First-principles data

With r2SCAN, we obtain for Pd8AlBi2 (C2/m) a calculated band-gap energy (incl. SOC) of 0.00 eV.
With r2SCAN+rVV10, we obtain for Tl3Re2OCl10 (#139) a density of 5.41 g/cc.
With r2SCAN, we obtain for La2IrCu (#123) a ρλ product along the least favorable axis of 16.6 ×10⁻¹⁶ Ω m².
Calculations on LaMgGa4 (P6/mmm) with r2SCAN yield a NN Ga–Ga separation of 2.61 angstrom, a minimum magnesium–gallium bond distance d_min of 2.97 angstrom and a minimum lanthanum–gallium bond distance d_min of 3.32 angstrom.
With HSE06, we obtain for TlSrTiBr6 (#9) a calculated minimum vertical gap between the valence and conduction bands of 2.58 eV and a calculated band-gap energy (incl. SOC) of 2.57 eV.
Calculations on SrRh3Sn2 (#191) with r2SCAN (remark: metallic, and in good metals electrons carry most of the heat) yield a ratio of bulk to shear moduli (K/G) of 1.84, a longitudinal elastic wave velocity (vl) of 4.91 km s⁻¹, a transverse speed of sound of 2.76 km s⁻¹, a Debye-averaged speed of sound of 3.07 km s⁻¹, a T_Debye of 335 K and a minimum lattice thermal conductivity of 0.78 W/(m·K).
Calculations on SnV2O6 (#12) with r2SCAN yield a second-order elastic constant C44 of 80.4 GPa, a second-order elastic constant C55 of 107 GPa, a second-order elastic constant C66 of 65.4 GPa, a second-order elastic constant C15 of 3.0 GPa, a second-order elastic constant C25 of -23.9 GPa and a second-order elastic constant C35 of 0.5 GPa.
Calculations on YNb2Ge2 (I4/mmm) with r2SCAN yield a Vzz at the Y nucleus of -5.98 ×10²¹ V/m², a η of the EFG at Y of 0.00, a Vzz at the Nb nucleus of 3.31 ×10²¹ V/m², a η of the EFG at Nb of 0.00, an absolute value of eQV_zz/h at the niobium nucleus of 25.6 MHz and a highest zero-field quadrupole resonance frequency of the Nb nuclei of 4.27 MHz.
Calculations on NaPb2GaI6 (#146) with r2SCAN+rVV10 yield a V/N of 40.7 Å3/atom.
Calculations on HfTiCAs (#186) with r2SCAN yield a volume-normalised absorption cross-section of a small spherical particle in water over 400–700 nm of 12 μm²/μm³ and a volume-normalised absorption cross-section of a small spherical particle in water over 700–1350 nm of 7.3 μm²/μm³.
Calculations on Ba2LaGaSe5 (#2) with r2SCAN+rVV10 yield a second-order elastic constant C45 of -1.3 GPa, a second-order elastic constant C46 of -0.5 GPa and a second-order elastic constant C56 of 0.2 GPa.
Calculations on LiEu(SO4)2 (P-4n2) with r2SCAN yield a pressure derivative of the band gap of 4.5 meV/GPa, a calculated V(dE_g/dV) of -0.15 eV, a calculated aV (lowest direct gap) of -0.48 eV, a fractional change in magnetic moment per fractional change in volume of 0.23 and a bulk modulus of 33.9 GPa.
Calculations on Eu2MgH6 (#164) with r2SCAN yield a Eu magnetic moment of 6.70 μ_B.
With r2SCAN+U shifted to the HSE06 gap, we obtain for Tl2NiCrF6 (#139) an ordinary index no at 589 nm (E ⊥ c) of 1.98 and a refractive index at 589 nm for light polarized along c of 1.84.
Calculations on Mg2Zn3Al (#166) with r2SCAN yield an average net Bader charge per Mg atom of 1.56 e, an average net Bader charge per Zn atom of -1.08 e and an average net Bader charge per Al atom of 0.12 e.
With r2SCAN, we obtain for KCdZn2(BO3)2F (#163) a Vzz at the K nucleus of -1.69 ×10²¹ V/m², a η of the EFG at K of 0.00, an absolute value of eQV_zz/h at the potassium nucleus of 2.47 MHz, a highest zero-field quadrupole resonance frequency of the K nuclei of 1.23 MHz, a Vzz at the Cd nucleus of -4.68 ×10²¹ V/m² and a η of the EFG at Cd of 0.00.
With r2SCAN shifted to the HSE06 gap, we obtain for Rb3DyTm2O6 (#12) (remark: 4f levels left out) a threshold energy for direct absorption of 1 per micrometer of 5.32 eV, a calculated absorption onset energy minus bandgap of 0.19 eV, a threshold energy for direct absorption of 10 per micrometer of 5.61 eV, an absorption coefficient at 589 nm from direct transitions of 0.00 per μm and a η_max of an ideal 0.5 μm thick solar cell (direct transitions only) of 0.0 %.
Calculations on Co5NiGa6 (Cmmm) with r2SCAN yield a bulk modulus of 179 GPa.
Calculations on Sc2O2S (#164) with r2SCAN yield a scandium 3d occupation number per atom of 1.3, an occupied Sc 3d band centre relative to the VBM of -3.57 eV, an oxygen 2p occupation number per atom of 4.9, an occupied O 2p band centre relative to the VBM of -3.66 eV, a sulfur 3p occupation number per atom of 4.9 and an occupied S 3p band centre relative to the VBM of -2.11 eV.
With r2SCAN, we obtain for LaRuB2 (#63) a lanthanum 5d occupation number per atom of 2.2, a La 5d-band center vs. EF (occupied states) of -2.02 eV, a lanthanum 4f occupation number per atom of 0.2, a La 4f-band center vs. EF (occupied states) of -1.40 eV, a ruthenium 4d occupation number per atom of 7.1 and a Ru 4d-band center vs. EF (occupied states) of -2.89 eV.
With r2SCAN, we obtain for HfRu5Ga4 (#123) a plasma frequency ωp of 5.44 eV, a Fermi-surface rms average of vF of 4.99 ×10⁵ m/s, a figure of merit ρ0λ of 9.72 ×10⁻¹⁶ Ω m², a min. plasma freq. of 3.82 eV, a maximum plasma frequency of 6.09 eV and a best-axis ρλ of 7.92 ×10⁻¹⁶ Ω m².
With r2SCAN, we obtain for Fe2NiSi (#216) a Ni magnetic moment of 0.58 μ_B.
With r2SCAN, we obtain for rhombohedral LiZr2(PO4)3 a ratio of bulk to shear moduli (K/G) of 1.82, a longitudinal elastic wave velocity (vl) of 6.66 km s⁻¹, a transverse speed of sound of 3.75 km s⁻¹, a Debye-averaged speed of sound of 4.17 km s⁻¹, a T_Debye of 518 K and a minimum lattice thermal conductivity of 1.4 W/(m·K).
With r2SCAN+U+rVV10 shifted to the HSE06 gap, we obtain for WCl3 (#1) a refractive index at 49° from [001] at a wavelength of 589 nm of 2.94, a principal refractive index at 589 nm (24° from b) of 3.03 and a refractive index for 589 nm light polarised at an angle of 24° to the a-axis of 3.38.
With r2SCAN+U, we obtain for LaW4O12 (#229) a Vzz at the La nucleus of 0.00 ×10²¹ V/m², a Vzz at the W nucleus of -9.94 ×10²¹ V/m², a η of the EFG at W of 0.00, a Vzz at the O nucleus of 3.00 ×10²¹ V/m², a η of the EFG at O of 0.83 and an absolute value of eQV_zz/h at the oxygen nucleus of 1.86 MHz.
Calculations on Ti2BrCl3 (#31) with HSE06 yield a calculated band gap of 2.59 eV.
With r2SCAN, we obtain for LaNiCu4 (#187) an average net Bader charge per La atom of 1.45 e, an average net Bader charge per Ni atom of -0.39 e and an average net Bader charge per Cu atom of -0.26 e.
With r2SCAN, we obtain for Mg5Ga5Sn (P-6m2) an intensity reflection coefficient at 450 nm of 79 %, an intensity reflection coefficient at 550 nm of 80 %, an intensity reflection coefficient at 633 nm of 81 % and an intensity reflection coefficient at 650 nm of 81 %.
Calculations on Zn3InGaO6 (#8) with r2SCAN yield a distance to the convex hull of 16 meV/atom, a cohesion energy of 4.22 eV atom⁻¹ and a density of 6.11 g/cc.
Calculations on Y2Ni7Al12 (#174) with r2SCAN yield a minimum nickel–aluminum bond distance d_min of 2.36 angstrom, a minimum yttrium–aluminum bond distance d_min of 3.06 angstrom and a minimum yttrium–nickel bond distance d_min of 3.07 angstrom.
With r2SCAN, we obtain for PtCrHfO6 (#102) a Vzz at the Cr nucleus of -7.06 ×10²¹ V/m², a η of the EFG at Cr of 0.53, an absolute value of eQV_zz/h at the chromium nucleus of 25.6 MHz, a highest zero-field quadrupole resonance frequency of the Cr nuclei of 13.4 MHz, a Vzz at the Hf nucleus of 13.7 ×10²¹ V/m² and a η of the EFG at Hf of 0.52.
Calculations on Ca2SbSe (#12) with r2SCAN+rVV10 yield a volume-normalised absorption cross-section of a small spherical particle in water over 400–700 nm of 19 μm²/μm³ and a volume-normalised absorption cross-section of a small spherical particle in water over 700–1350 nm of 12 μm²/μm³.